Calculated properties

Crystal & System & Method & Shortest N-Ru distance [Å] & Bader charge of the N solute [e] & Voronoi volume of the N solute [Å³] \\
\hline
interstitial N at the (10 -6 -4 1)/(8 -6 -2 -9) asymmetric grain boundary (70°) of hcp Ru & ML-potential energy ranking 42 of 130 (1 = lowest energy), solute loading 0.99 atoms per nm² & r2SCAN & 1.89 & -1.04 & 9.5 \\